Computed values

Within DFT (r2SCAN), BaZnSbP (Imm2) is found to have a net spin moment of 0.00 μB per atom.

FePtP6 (C2/m) was studied in DFT (r2SCAN), where its net spin moment equals 0.00 μB per atom.

Within DFT (r2SCAN), Y3InO6 (Ia-3) is found to have a net spin moment of 0.00 μB per atom.

Hg3ZnS2Cl4 (P63mc) was studied in DFT (r2SCAN), where its net spin moment equals 0.00 μB per atom.

Ca5Lu3Ni4 (Pmm2) was studied in DFT (r2SCAN), where its net spin moment equals 0.00 μB per atom.

Na3Cu4S4 (P2/m) was studied in DFT (PBEsol), where its net spin moment equals 0.00 μB per atom.

cubic antiperovskite Ba3BiN was studied in DFT (PBEsol), where its net spin moment equals 0.00 μB per atom.

LuAlF6 (P42/n) was studied in DFT (r2SCAN), where its net spin moment equals 0.00 μB per atom.

MgF2 (P42/nmc) was studied in DFT (r2SCAN), where its net spin moment equals 0.00 μB per atom.

PtSe2 (R-3m) was studied in r2SCAN+D4, where its net spin moment equals 0.00 μB per atom.

Li7Lu2Ir3 (P4/mmm) was studied in DFT (PBEsol), where its net spin moment equals 0.00 μB per atom.

Sr5Ca4C9S3 (P21) was studied in BEEF-vdW, where its net spin moment equals 0.00 μB per atom.

Within DFT (r2SCAN), BaMg2N2 (P-3m1) is found to have a net spin moment of 0.00 μB per atom.

KLaTiO4 (P4/nmm) was studied in DFT (r2SCAN), where its net spin moment equals 0.00 μB per atom.

Y2(CN2)3 (C2/m) was studied in DFT (r2SCAN), where its net spin moment equals 0.00 μB per atom.

Within DFT (r2SCAN), Li4TcO5 (I4/m) is found to have a net spin moment of 0.00 μB per atom.